CuAgGa4As2Te4 [C222]
functional: DFT-HSE06
atomic volume: 27.0 A^3/atom

intermetallic Ta2W2Cu [I4/mmm]
functional: SOGGA11
atomic volume: 16.5 A^3/atom

CdPSeS2 [C2/m]
functional: HSE06+D3
atomic volume: 23.8 A^3/atom

Cd2Sn2AsBiSb2 [C2]
functional: DFT-PBEsol
atomic volume: 33.2 A^3/atom